Task: estimate the r2SCAN meta-GGA result for the (100) Mo8Ta3 surface (C2/m, monoclinic) (11.3 Å thin film).
Answer: average DOS within approximately ±0.2 eV of the Fermi level 0.732 states/eV per atom

Q: What does TM give for the (101) GeIr3 surface (I4/mcm, tetragonal) (8.8 Å thin film)?
A: The average DOS within approximately ±0.2 eV of the Fermi level is 0.817 states/eV per atom.

Task: estimate the DFT (PBEsol) result for the (11-20) CNNbTa surface (P3m1, trigonal) (7.4 Å thin film).
Answer: average DOS within approximately ±0.2 eV of the Fermi level 0.663 states/eV per atom

Q: What does DFT (PBEsol) give for the (110) WZn3Zr4 surface (P4/mmm, tetragonal) (7.1 Å thin film)?
A: The average DOS within approximately ±0.2 eV of the Fermi level is 1.150 states/eV per atom.

Task: estimate the r2SCAN meta-GGA result for MgSn5 (P-62m, hexagonal).
Answer: average DOS within approximately ±0.2 eV of the Fermi level 0.494 states/eV per atom

Q: What does DFT (PBEsol) give for the (101) CaPd4Sn2 surface (I4/mcm, tetragonal) (8.7 Å thin film)?
A: The average DOS within approximately ±0.2 eV of the Fermi level is 0.444 states/eV per atom.

Task: estimate the DFT (PBEsol) result for the (101) surface of Nb5Se4 (I4/m) (6.4 Å film).
Answer: average DOS within approximately ±0.2 eV of the Fermi level 0.599 states/eV per atom

Q: What does HSE06+D3(BJ) give for a 2D form of MoReS3Se (Cm, monoclinic) (2 ML)?
A: The average DOS within approximately ±0.2 eV of the Fermi level is 0.353 states/eV per atom.

Q: What does DFT (PBEsol) give for the (10-10) InLa3Mg3Pd2 surface (P-62m, hexagonal) (19.6 Å thin film)?
A: The average DOS within approximately ±0.2 eV of the Fermi level is 0.784 states/eV per atom.

Q: What does r2SCAN meta-GGA give for the (110) facet of TiB (titanium monoboride) (Pnma, orthorhombic) (6.8 Å thin film)?
A: The average DOS within approximately ±0.2 eV of the Fermi level is 0.600 states/eV per atom.

Q: What does AM05 give for the (11-20) surface of BaCuSi (P-6m2) (6.2 Å film)?
A: The average DOS within approximately ±0.2 eV of the Fermi level is 0.660 states/eV per atom.

Task: estimate the HSE06 hybrid DFT result for the (110) surface of Sc2ZrPd (P4/mmm) (11.6 Å film).
Answer: average DOS within approximately ±0.2 eV of the Fermi level 0.865 states/eV per atom

Q: What does r2SCAN meta-GGA give for Ge6Ti2V (C222, orthorhombic)?
A: The average DOS within approximately ±0.2 eV of the Fermi level is 0.367 states/eV per atom.

Task: estimate the r2SCAN meta-GGA result for the (001) Ag8In2Mg surface (C2/m, monoclinic) (12.6 Å thin film) (remark: doubtful).
Answer: average DOS within approximately ±0.2 eV of the Fermi level 0.311 states/eV per atom

Q: What does HISS give for the (100) surface of TaAlB (Cmcm) (9.9 Å film)?
A: The average DOS within approximately ±0.2 eV of the Fermi level is 0.420 states/eV per atom.

Q: What does SCAN+rVV10 give for the (110) In4MgSr5 surface (P4/mmm, tetragonal) (11.4 Å thin film) (remark: doubtful)?
A: The average DOS within approximately ±0.2 eV of the Fermi level is 0.651 states/eV per atom.

Q: What does DFT (PBEsol) give for the (010) CoNi2Ru3 surface (Cm, monoclinic) (5.2 Å thin film)?
A: The average DOS within approximately ±0.2 eV of the Fermi level is 1.521 states/eV per atom, the spin polarisation of the electronic states near the Fermi level is 0.58 % and the highest spin magnetic moment among all atomic sites is 1.566 μ_B.

Task: estimate the BEEF-vdW result for the (110) ordered NbW0.5Mo0.5 surface (P4/mmm, tetragonal) (9.0 Å thin film).
Answer: average DOS within approximately ±0.2 eV of the Fermi level 0.930 states/eV per atom

Q: What does DFT (PBEsol) give for the (100) As2GdNi4 surface (P42/mnm, tetragonal) (3.6 Å thin film)?
A: The average DOS within approximately ±0.2 eV of the Fermi level is 1.065 states/eV per atom, the spin polarisation of the electronic states near the Fermi level is -2.65 % and the highest spin magnetic moment among all atomic sites is 6.942 μ_B.

Task: estimate the WC result for the (010) surface of Au2AgIn2 (Pmmn) (9.3 Å film) (remark: doubtful).
Answer: average DOS within approximately ±0.2 eV of the Fermi level 0.265 states/eV per atom

Q: What does HSE06 hybrid DFT give for a (110) film of Ti3WIr2 (about 9 Å thick ({110} on the underlying cubic axes), with Rh for the outermost Ir)?
A: The average DOS within approximately ±0.2 eV of the Fermi level is 0.639 states/eV per atom.

Q: What does HSE06 hybrid DFT give for a slab model of the (11-20) surface of AgPdSn2 (roughly 10 Å in thickness, outermost Sn sites occupied by Bi)?
A: The average DOS within approximately ±0.2 eV of the Fermi level is 0.324 states/eV per atom.

Q: What does DFT-LDA give for a 2D form of CS2V2 (P-3m1, trigonal) (2 ML)?
A: The average DOS within approximately ±0.2 eV of the Fermi level is 0.337 states/eV per atom.

Task: estimate the DFT (PBEsol) result for the (010) surface of CaY5Se6 (C2/m) (6.0 Å film).
Answer: average DOS within approximately ±0.2 eV of the Fermi level 0.608 states/eV per atom

Q: What does DFT-LDA give for GaNTi6 (R-3, rhombohedral)?
A: The average DOS within approximately ±0.2 eV of the Fermi level is 1.011 states/eV per atom.

Task: estimate the DFT (PBEsol) result for the (100) Ge2TaTi2 surface (P4/mbm, tetragonal) (13.5 Å thin film).
Answer: average DOS within approximately ±0.2 eV of the Fermi level 0.786 states/eV per atom

Q: What does r2SCAN meta-GGA give for the (010) surface of FePdSb4 (P21/c) (6.4 Å film) (remark: doubtful: the cells may differ in a second way, such as a distortion that only some of them made, so their differences needn't come from the stated change)?
A: The average DOS within approximately ±0.2 eV of the Fermi level is 0.418 states/eV per atom.

Task: estimate the HSE06 hybrid DFT result for a slab model of the (110) surface of AuCuPd4 (roughly 12 Å in thickness, outermost Au sites occupied by Ag).
Answer: average DOS within approximately ±0.2 eV of the Fermi level 0.547 states/eV per atom

Task: estimate the WC result for the (0001) surface of Rh2Pt (P-3m1) (13.2 Å film).
Answer: average DOS within approximately ±0.2 eV of the Fermi level 1.759 states/eV per atom

Task: estimate the DFT (PBEsol) result for the (001) Au2Ba3Ge4 surface (C2/m, monoclinic) (9.0 Å thin film).
Answer: average DOS within approximately ±0.2 eV of the Fermi level 0.707 states/eV per atom

Task: estimate the rev-vdW-DF2 result for the (100) MoNb2W8 surface (C2/m, monoclinic) (15.6 Å thin film).
Answer: average DOS within approximately ±0.2 eV of the Fermi level 0.651 states/eV per atom

Task: estimate the r2SCAN meta-GGA result for a (0001) film of Mn3Co (about 8 Å thick).
Answer: average DOS within approximately ±0.2 eV of the Fermi level 1.243 states/eV per atom